| Crystal | Symmetry | Functional | Result |
|---|---|---|---|
| Cu<sub>3</sub>Au<sub>3</sub>Al<sub>2</sub> | Immm, No. 71 | r2SCAN | copper 3d density of states at the Fermi energy per eV per copper atom 0.086; gold 5d density of states at the Fermi energy per eV per gold atom 0.081; aluminum 3p density of states at the Fermi energy per eV per aluminum atom 0.30 |
| Sr<sub>2</sub>CuOsO<sub>6</sub> | I4/m, No. 87 | r2SCAN+U | strontium 4d density of states at the Fermi energy per eV per strontium atom 0.064; copper 3d density of states at the Fermi energy per eV per copper atom 0.11; osmium 5d density of states at the Fermi energy per eV per osmium atom 1.82; oxygen 2p density of states at the Fermi energy per eV per oxygen atom 0.34 |
| WRuRhPt | Pmmm, No. 47 | r2SCAN | tungsten 5d density of states at the Fermi energy per eV per tungsten atom 0.83; ruthenium 4d density of states at the Fermi energy per eV per ruthenium atom 0.83; rhodium 4d density of states at the Fermi energy per eV per rhodium atom 0.78; platinum 5d density of states at the Fermi energy per eV per platinum atom 0.50 |
| K<sub>2</sub>Pd<sub>3</sub>PaS<sub>6</sub> | Fmmm, No. 69 | r2SCAN | palladium 4d density of states at the Fermi energy per eV per palladium atom 0.51; protactinium 6d density of states at the Fermi energy per eV per protactinium atom 0.22; protactinium 5f density of states at the Fermi energy per eV per protactinium atom 1.71; sulfur 3p density of states at the Fermi energy per eV per sulfur atom 0.31 |
| Y6Co2Bi | Immm | r2SCAN | yttrium 4d density of states at the Fermi energy per eV per yttrium atom 0.55; cobalt 3d density of states at the Fermi energy per eV per cobalt atom 0.36; bismuth 6s density of states at the Fermi energy per eV per bismuth atom 0.016; bismuth 6p density of states at the Fermi energy per eV per bismuth atom 0.068 |
| TaNb<sub>3</sub>In<sub>2</sub>C<sub>2</sub> | P3m1, No. 156 | r2SCAN | tantalum 5d density of states at the Fermi energy per eV per tantalum atom 0.65; niobium 4d density of states at the Fermi energy per eV per niobium atom 0.72; indium 5s density of states at the Fermi energy per eV per indium atom 0.004; indium 5p density of states at the Fermi energy per eV per indium atom 0.14; carbon 2p density of states at the Fermi energy per eV per carbon atom 0.065 |
| ScHf<sub>2</sub>Rh<sub>3</sub> | P4/mmm, No. 123 | r2SCAN | scandium 3d density of states at the Fermi energy per eV per scandium atom 0.54; hafnium 5d density of states at the Fermi energy per eV per hafnium atom 0.77; rhodium 4d density of states at the Fermi energy per eV per rhodium atom 0.66 |
| Co<sub>2</sub>Zn | C2/m, No. 12 | r2SCAN | cobalt 3d density of states at the Fermi energy per eV per cobalt atom 0.40; zinc 3d density of states at the Fermi energy per eV per zinc atom 0.010 |
| Ti<sub>2</sub>Pd<sub>5</sub> | C2/c, No. 15 | r2SCAN | titanium 3d density of states at the Fermi energy per eV per titanium atom 1.36; palladium 4d density of states at the Fermi energy per eV per palladium atom 0.24 |
| ScTa<sub>4</sub>Mn<sub>5</sub> | P4/mmm, No. 123 | r2SCAN | scandium 3d density of states at the Fermi energy per eV per scandium atom 1.19; tantalum 5d density of states at the Fermi energy per eV per tantalum atom 0.28; manganese 3d density of states at the Fermi energy per eV per manganese atom 0.44 |
| Sr<sub>2</sub>Au<sub>4</sub>InSi<sub>3</sub> | P-4m2, No. 115 | r2SCAN | strontium 4d density of states at the Fermi energy per eV per strontium atom 0.37; gold 5d density of states at the Fermi energy per eV per gold atom 0.12; indium 5s density of states at the Fermi energy per eV per indium atom 0.094; indium 5p density of states at the Fermi energy per eV per indium atom 0.37; silicon 3p density of states at the Fermi energy per eV per silicon atom 0.48 |
| SrPF | Cmcm, No. 63 | r2SCAN | strontium 4d density of states at the Fermi energy per eV per strontium atom 0.067; phosphorus 3p density of states at the Fermi energy per eV per phosphorus atom 0.28; fluorine 2p density of states at the Fermi energy per eV per fluorine atom 0.006 |
| Ca<sub>2</sub>AgSi<sub>2</sub> | C2/m, No. 12 | r2SCAN | calcium 3d density of states at the Fermi energy per eV per calcium atom 0.24; silver 4d density of states at the Fermi energy per eV per silver atom 0.066; silicon 3p density of states at the Fermi energy per eV per silicon atom 0.42 |
| MgNi<sub>6</sub>Zn<sub>6</sub> | Immm, No. 71 | r2SCAN | nickel 3d density of states at the Fermi energy per eV per nickel atom 0.67; zinc 3d density of states at the Fermi energy per eV per zinc atom 0.012 |
| Sc<sub>2</sub>PSe | R-3m, No. 166 | r2SCAN | scandium 3d density of states at the Fermi energy per eV per scandium atom 0.67; phosphorus 3p density of states at the Fermi energy per eV per phosphorus atom 0.057; selenium 4p density of states at the Fermi energy per eV per selenium atom 0.071 |
| MgAg<sub>2</sub>Al | P4/mmm, No. 123 | r2SCAN | silver 4d density of states at the Fermi energy per eV per silver atom 0.034; aluminum 3p density of states at the Fermi energy per eV per aluminum atom 0.31 |